With DFT (r2SCAN), we obtain for MnZr8 [I4/mmm] a formation energy of 0.06 eV per atom.
Calculations on Li4Nb3O12Ta [R3] with DFT (r2SCAN) yield a me* of 2.20 m0.
Calculations on Ag3Fe5O10Se4Sr6 [C222] with hybrid DFT (HSE06) yield a calculated minimum vertical gap between the valence and conduction bands of 1.16 eV.
With DFT (r2SCAN), we obtain for N8Sc5Zr3 [R-3m] an electron occupation of the 3d subshell per scandium atom of 1.5, a scandium 3d band centre (filled states only, Fermi level at zero) of -4.02 eV, an electron occupation of the 4d subshell per zirconium atom of 2.3, a zirconium 4d band centre (filled states only, Fermi level at zero) of -4.47 eV, an electron occupation of the 2p subshell per nitrogen atom of 4.2 and a nitrogen 2p band centre (filled states only, Fermi level at zero) of -4.51 eV.
With DFT (r2SCAN), we obtain for Cu4Ga3La2Rh [P-4m2] an unscreened plasma frequency of 4.47 eV, a vF,rms of 4.88 ×10⁵ m/s, a ρλ of 12.8 ×10⁻¹⁶ Ω m², a lowest plasma frequency ωp of 3.09 eV, a maximum plasma frequency of 5.03 eV and a resistivity–mean free path product along the best axis of 10.3 ×10⁻¹⁶ Ω m².
With DFT (r2SCAN), we obtain for NiRh2Zn [Cm] a formation energy of -0.13 eV per atom.
With DFT (r2SCAN), we obtain for Bi2CmO4I [P4/mmm] an n-type DOS effective mass of 0.26 m0, an effective density of states in the conduction band at 300 K of 3.4e+18 cm^-3, an energy offset of the next same-spin conduction band of 1.60 eV, an effective mass of a hole (m*h) of 2.1 m0, a hole density-of-states effective mass of 3.2 m0 and an effective density of states at the valence band edge at 300 K of 1.4e+20 cm^-3.
Calculations on AlBaCu [Pnma] with DFT (r2SCAN) yield a L* (CIELAB colour) of 80, an a* (CIELAB colour) of 3, a colour coordinate b* of 1 and a metric chroma C*ab of 4.
With DFT (r2SCAN), we obtain for Al3Ge4La2 [Cmce] a bulk modulus B0 of 73 GPa.
Calculations on Ba2Pd6As3 [P-62m] with DFT (r2SCAN) yield a ⟨ε2^inter⟩ (800–2500 nm) of 28.
Calculations on FeV16O41 [Pmm2] with r²SCAN+U+rVV10 yield a mean Fe Bader volume of 8.5 Å³, a mean V Bader volume of 6.8 Å³ and a mean O Bader volume of 14.0 Å³.
Calculations on GeMg2Pt2 [C2/c] with DFT (r2SCAN) yield a stiffness matrix element C44 of 30.5 GPa, a stiffness matrix element C55 of 35.4 GPa, a stiffness matrix element C66 of 60.7 GPa, a stiffness matrix element C15 of -17.7 GPa, a stiffness matrix element C25 of 0.4 GPa and a stiffness matrix element C35 of -12.9 GPa.